Calculated properties

HfCuSi2, (100) surface slab, thickness ≈ 7 Å, Ag substituted for the outermost Cu by DFT-LDA → work function φ 4.49 eV
K2TlGaF6 (R-3), H substituting for F, 1 in 18 by r2SCAN+rVV10 → substitutional energy 4.40 eV
Ta4NbFe (C2/m) by r2SCAN meta-GGA → atomic volume 16.8 Å^3/atom
Nb2W2S7Te (P1), V_{S}[0] (site 1 of 7), 24-atom simulation cell by r2SCAN+D3(BJ) → avg. 1NN radial relaxation around the defect (+ outward, − inward) -0.109 angstrom, largest host-atom relaxation distance 0.165 angstrom
ScOI (C2/m), sheet, 1 layer by r2SCAN+D3(BJ) → calculated min. direct gap 2.407 eV
In3GaPSb3 (R3m), (11-20) surface, 4.4 Å film by HSE06 hybrid DFT → calculated min. direct gap 2.031 eV
(100)-oriented Ba5SSe4 surface (Immm), 6.9-Å-thick slab by HISS → calculated min. direct gap 2.171 eV
VNi2Al (Fm-3m), (110) surface, 8.1 Å film by DFT-LDA → density of states N(E) averaged over approximately EF ± 0.2 eV 1.055 states/eV per atom